Q: What does TASK give for an O vacancy near the interface of SiO2 on the polar faces of 4H-SiC (SiO2/4H-SiC interface #2 (C-face, (000-1)), 1.7 Å on the amorphous SiO2 side, bonded to 2 Si) (remark: one site in one model; the same calculation in HSE06 missed its lab check)?
A: The transition level above valence band of 4H-SiC (+2/0) is 0.41 eV and the transition level above valence band of 4H-SiC (0/-1) is 1.85 eV.